Computed values

Si(111):H with one H on every atop site, band of the antisymmetric deformation of CH3 bonded to Si (6 modes per cell) at the reacting site after the step Si-H* + SiMe3(NMe2) → Si-SiMe3* + HNMe2, 1.2 nm² cell / rev-vdW-DF2 (remark: the product may have lower forms) / harmonic vibrational frequency (intensity-weighted average) 1399 cm-1
hydroxylated (101) face of α-cristobalite SiO<sub>2</sub> with 4.9 OH nm⁻² present as single silanols, band of the bend of OH bonded to Si (the higher in wavenumber of 2 such; one mode per cell) at the reacting site after the step O-HfCl3* + N2H4 → O-HfCl2(NHNH2)* + HCl (earlier: HfCl4 binds at O-H and loses Cl as HCl), 1.6 nm² cell / PBEsol (remark: such values missed their lab check in r2SCAN+rVV10; the product may have lower forms) / band position (harmonic approximation) 1101 cm-1